Compound	Symmetry	System	Method	Remark	Result
M-YTaO4	C2/c	Te substituting for Ta, 1 in 4	HSE06	-	calculated HOMO-LUMO gap 1.365 eV; total magnetization of the cell 1 μ_B; largest atomic spin magnetic moment 0.188 μ_B
ordered W0.5Mo0.5S1.5Se0.5	Cm	neutral Mo interstitial, 36 atoms/cell	DSH	-	calculated HOMO-LUMO gap 0.520 eV
PbSnSSe	R3m	neutral S interstitial, 32 atoms/cell	PBEsol	-	calculated HOMO-LUMO gap 0.000 eV
chalcopyrite ZnSnAs2	-	substitutional Ta impurity at the Zn site, 25% Ta substitution	SOGGA	-	calculated HOMO-LUMO gap 0.000 eV
Na3AlAs2	Ibam	neutral Al vacancy, 48 atoms/cell	r2SCAN	-	calculated HOMO-LUMO gap 0.103 eV
ordered HfS0.25Se0.75Te	Pm	neutral Hf vacancy (site 1 of 4), 24 atoms/cell	SG4	-	calculated HOMO-LUMO gap 0.000 eV
Mg2ZnO3	Cmmm	neutral Mg vacancy (site 3 of 3), 48 atoms/cell	DD-RSH-CAM	-	calculated HOMO-LUMO gap 0.000 eV; largest atomic spin magnetic moment 0.496 μ_B
KAuSe	Cmcm	substitutional Hg impurity at the Au site, 1 out of 8	B3LYP	-	calculated HOMO-LUMO gap 1.117 eV; total magnetization of the cell 1 μ_B; largest atomic spin magnetic moment 0.205 μ_B
Ta2NbSbO10	Cm	substitutional N impurity at the O site (site 2 of 8), 10% N substitution	PBEsol	-	calculated HOMO-LUMO gap 0.540 eV
2H-YCuO2	P63/mmc	Au substituting for Y, 1 in 8	HSEsol	-	calculated HOMO-LUMO gap 1.850 eV
Cd4Zn3S5Te2	R3m	neutral Te-on-Zn antisite (site 2 of 3), 42-atom cell	r2SCAN	-	calculated HOMO-LUMO gap 0.153 eV
ordered InP0.125As0.875	Cm	substitutional Se impurity at the As site (site 4 of 7), 1 out of 21	PBEsol	-	calculated HOMO-LUMO gap 0.000 eV
LiSnAs	R-3m	neutral Sn vacancy, 24 atoms/cell	r2SCANh	doubtful: the step to a band edge, which was taken from another method's bands, may not hold here	calculated HOMO-LUMO gap 0.000 eV
Cu2CdSnTe4	I-42m	In substituting for Cd, 1 in 4	PBEsol	-	calculated HOMO-LUMO gap 0.000 eV
La6Ag6BiSb5	P-62m	near pair	r2SCAN	-	calculated HOMO-LUMO gap 0.000 eV
ordered GaP0.8Sb0.2	Cm	neutral P vacancy (site 3 of 4), 30 atoms/cell	PBEsol	-	calculated HOMO-LUMO gap 0.000 eV